Calculated properties

second transition state for cleavage of the Si–O bond in the SiO2 cluster model Si(OH)3-OSi(OH)3 by HF2⁻ in water, 1 further explicit water, etchant at 1 mol/L, associative path; at this point: Si-O breaks and H transfer / ωB97M-V/SMD//B3LYP-D4 / Si-O Wiberg bond order (bond to the leaving group) 0.36 / intrinsic atomic orbital charge on the central Si 1.93 e / intrinsic atomic orbital charge on the leaving O -0.92 e
amorphous 4:2:3 indium-gallium-zinc oxide, In atom (neighbours O at 2.04, 2.08, 2.10, 2.11 and 2.25 Å; nearest metal Zn at 3.11 Å; 5.04 Å from the defect) at an O vacancy (charge +1; the missing O was bonded to 1 In, 1 Ga and 1 Zn; nearest metals Ga at 1.9 Å, Zn at 2.4 Å, In at 2.5 Å, Zn at 2.9 Å and In at 3.5 Å) / HSE06 on r²SCAN geometries (remark: not checked against measurements; a learned potential made the glass; it may ionize in a larger cell; this method's Ga and In couplings were 30 to 70% too small in two measured radicals; the isotropic part lacks core polarization; this form is never the stable one in HSE06) / isotropic ¹¹⁵In hyperfine coupling 127 MHz / principal ¹¹⁵In hyperfine value (smallest in size) 124 MHz / principal ¹¹⁵In hyperfine value (middle in size) 124 MHz / principal ¹¹⁵In hyperfine value (largest in size) 133 MHz
gas-phase ion-pair formation e⁻ + IrMeCl2 → IrCl2⁻ + CH3⁺ + e⁻ / CCSD(T)//ωB97X-D3(BJ) (remark: not checked against measurements) / thermochemical threshold energy at 0 K 9.10 eV
gas-phase dissociation W(tBu)F5 → WF5 + tBu / B2GP-PLYP-D3(BJ)//ωB97X-D3(BJ) (remark: not checked against measurements) / bond dissociation energy at 0 K 1.88 eV
clean RuAl(110) surface, C atom (in C2H6Al; bonded to 3 H and Al) of reacted AlMe2Cl (split into C2H6Al (on Ru) and Cl (on Al and Ru)), adsorption density 1.00 nm⁻² / r²SCAN on r²SCAN+rVV10 geometries (remark: other products may be lower) / Bader charge of C (ground state) -0.74 e / Bader charge of C (with the core hole, counting its charge) -1.35 e / adsorbate's gain of Bader electrons with the core hole (which overstates the charge transfer) 0.62
bare Mo(110), reaction Cl* + SiMe3* → SiMe3Cl (ligand's removal by a reducing agent's fragment; following SiMe3Cl → SiMe3* + Cl*; the grafted Si is bonded to three Mo of the surface), 1.12 nm² cell / transition-state theory on rev-vdW-DF2//r²SCAN+rVV10 (remark: not checked against measurements; the products lie above the transition state) / log10 of the rate constant of crossing the barrier in s⁻¹ (100 °C) -15.1 / log10 of the rate constant of crossing the barrier in s⁻¹ (200 °C) -8.9 / log10 of the rate constant of crossing the barrier in s⁻¹ (300 °C) -4.9 / log10 of the rate constant of crossing the barrier in s⁻¹ (400 °C) -2.0
reduced-density amorphous InGaZnO4 (ρ = 5.24 g cm⁻³), O atom (bonded to 1 In and 2 Zn at 1.87 to 2.09 Å), sample 1, generated by quenching, no defect introduced / r2SCAN (remark: such values missed their lab check; a learned potential made the glass) / quadrupole coupling C_Q of ¹⁷O 5.44 MHz / field-gradient asymmetry η 0.67
CO2 adsorbed on Mo/N-terminated β-Mo2N(001) / detailed balance with unit sticking on optB88-vdW//rev-vdW-DF2 (remark: the same calculation in rev-vdW-DF2 missed its lab check on binding energies) / log10 of the desorption rate constant in s⁻¹ (200 °C) -3.9 / log10 of the desorption rate constant in s⁻¹ (300 °C) -0.3 / log10 of the desorption rate constant in s⁻¹ (400 °C) 2.2
a-Si3N4 slab terminated by NH2 (4.3 nm⁻²) and NH (4.3 nm⁻²), reaction [C5H9O2]* + MoCl5 → Cl* + [C5H9O2]MoCl4 at a full inhibitor layer of pivalic acid (bound by tBuCOOH + NH2* → C5H9O2* + NH3; 3.4 per nm²), less one molecule per cell,, 1.16 nm² supercell / r²SCAN+rVV10 (remark: one patch of a glass that a learned potential made; the slab has a lower form) / reacting Mo-O distance at the transition state 2.50 Å / reacting Cl-Si distance at the transition state 2.53 Å / reacting Mo-Cl distance at the transition state 2.45 Å / reacting O-Si distance at the transition state 2.11 Å
gas-phase dissociative electron attachment e⁻ + c-C4H2F6 → C4HF6⁻ (SMILES FC1(F)[CH]C(F)(F)C1(F)F) + H, parent molecule: 1,1,2,2,3,3-hexafluorocyclobutane / r²SCAN-D4//ωB97X-D3(BJ) (remark: not checked against measurements) / thermochemical threshold energy at 0 K 1.21 eV
amorphous In-Zn oxide (In:Zn = 5:1), O atom (bonded to 3 In and 1 Zn; 3.84 Å from the defect) at interstitial H (charge -1; as a hydroxyl; nearest metals Zn at 2.5 Å, In at 2.6 Å, In at 2.8 Å, In at 2.9 Å and In at 2.9 Å) / r2SCAN (remark: not checked against measurements; a learned potential made the glass; it may ionize in a larger cell; metals trap two of the electrons, and in HSE06 such forms are almost never as stable as charge +1; includes a lasting rearrangement of the glass; without the cell's charged background, about 0.2 eV higher per unit of positive charge; with the core hole its sign may differ) / initial-state O 1s binding-energy shift (relative to its element's mean in the defect-free film) 0.19 eV / initial-state O 1s binding-energy shift (relative to the same atom without the defect) -0.08 eV
a shorted capacitor of wurtzite Al0.67Sc0.33N (0001) between Re(0001) electrodes, 8 cation planes thick, ordered alloy with zigzag chains of the rarer cation, hcp Re strained to fit the film, abrupt single-domain model / LDA on r²SCAN+rVV10 geometries (remark: not checked against measurements) / out-of-plane electric field in the film (negative if it opposes the polarization) 0.6 MV/cm
SiH3Cl on am-Al2O3 with a surface OH concentration of 7.2×10¹⁴ cm⁻², molecular adsorbate, areal density 0.90 nm⁻² / ωB97M-V//r²SCAN+rVV10 (remark: not checked against measurements; one small patch, and a learned potential made the glass; the surface is metastable, as it has a lower form; a bond of the surface opens) / adsorption energy (negative if bound) -1.10 eV
α-cristobalite SiO2(101) with 4.9 single silanols per nm², reaction O-H* + SiMe3(NEt2) → O-SiMe2(NEt2)* + CH4 (first ligand exchange), 1.63 nm² cell / ωB97M-V//r²SCAN+rVV10 (remark: not checked against measurements) / adsorption energy before reaction (negative if bound) -0.96 eV / reaction energy (from the separated reactants to the separated products) -1.90 eV / reaction energy (from the separated reactants to the separated products, at the best site found) -2.04 eV / reaction energy (from the separated reactants to the adsorbed products, before desorption) -2.12 eV / desorption energy of the gaseous product 0.22 eV
gas-phase reaction WCl6 + SiH4 → WHCl5 + SiH3Cl / CCSD(T)//PBE0-D3(BJ) (remark: not checked against measurements) / reaction enthalpy at 298 K -8.1 kJ/mol
a free-standing (111) film of 5 cation layers cut from cubic (fluorite, Fm-3m) CeO2, with 5 H2O taken up on each face per 51 Å² cell / LDA on r²SCAN+rVV10 geometries (remark: not checked against measurements) / energy relative to the bulk cubic (fluorite, Fm-3m) phase and free H2O at 0 K -229.7 meV per cation
12.3 H atoms per nm² between two hcp Ru(0001) crystals, lower layer first, close-packed rows parallel / r2SCAN (remark: an idealized interface) / net Bader charge per area of the H -2.8 e/nm²
a-InZnO (In:Zn = 1:3), O atom (neighbours Zn at 1.93 Å (which has 4 O), Zn at 1.98 Å (4 O), Zn at 2.05 Å (5 O), In at 2.09 Å (6 O)), defect-free quenched configuration #1, spectral broadening 1 eV, measured ZnO peak used as the energy calibration standard / r²SCAN with a full core hole (remark: such values missed their lab check; a learned potential made the glass) / onset of the O K-edge absorption (where the cross-section reaches 0.25 Mb) 531.87 eV / centroid of the O K-edge absorption (over 528 to 548 eV) 538.73 eV / peak energy of the O K-edge absorption (1st of 3 peaks) 533.9 eV / peak energy of the O K-edge absorption (2nd of 3 peaks) 537.1 eV / peak energy of the O K-edge absorption (3rd of 3 peaks) 545.4 eV
gas-phase dissociation InMe2(vinyl) → InMe2 + C2H3 / CCSD(T)//ωB97X-D3(BJ) (remark: not checked against measurements) / bond dissociation energy at 0 K 3.11 eV
aqueous conversion of [Sn(C2H3O2)(OH)3(H2O)2] (distorted octahedral, singlet, ligand bound by 1 carboxyl O) to [Sn(C2H4O2)(OH)4] (trigonal bipyramidal, singlet, ligand bound by 1 carboxyl O, protonated at carboxyl O), balanced by liquid water; ligand, in any protonation state: acetate / LC-ωPBE-D3(BJ)/SMD//B3LYP-D4 with no outer waters (remark: not checked against measurements) / standard Gibbs energy change at 25 °C 9.5 kJ/mol
clean Cu(111) vs. amorphous SiO2 with 4.1 OH/nm², initial uptake of (cyclopentadienyl)tris(dimethylamido)hafnium after the inhibitor 1-hexyne (100 Pa; a layer with a one-molecule gap in each cell wherever it stays), precursor gas at 10 Pa / transition-state theory on r²SCAN+rVV10 (no better than guessing on published processes) (remark: this method missed its lab check on sticking probabilities; first steps on ideal surfaces, not a film's selectivity; one patch of a glass that a learned potential made; the slab has a lower form; this approach missed its lab check on selectivity; uptake on Cu(111) is rough) / log10 of the uptake rate on Cu(111) over that on SiO2 (250 °C) -32.0 / log10 of the uptake rate on Cu(111) over that on SiO2 (350 °C) -27.9
aqueous cleavage of the Ge-Si bond of GeH-Si at a corner of a ten-atom cage cut from silicon and capped with H, as on a (111) face, with Si elsewhere (a cluster model of SiGe) by water, extra explicit H2O: 3, medium: pure water, mechanism: direct with no adduct / ωB97M-V/C-PCM//B3LYP-D4 (remark: this method missed its lab check) / Gibbs energy of the reactant complex relative to the separated reactants (25 °C) 30.6 kJ/mol / Gibbs energy of the first transition state relative to the separated reactants (Ge-O forms and Ge-Si breaks, 25 °C) 203.0 kJ/mol / Gibbs energy of the intermediate relative to the separated reactants (with the bond broken and a new group on the center, 25 °C) 191.0 kJ/mol / Gibbs energy of the product complex relative to the separated reactants (25 °C) 48.8 kJ/mol
wurtzite beryllium oxide in P63mc, Be-site vanadium / r2SCAN / local moment on the V atom (charge -3, in its PAW sphere) 2.80 μB
isolated O⁰–Na⁰ atom pair, lowest unrestricted SCF solution located / scalar-relativistic r²SCAN (remark: spin-contaminated, so the true ground state's may differ) / net number of unpaired spins (0.4 Å apart) 1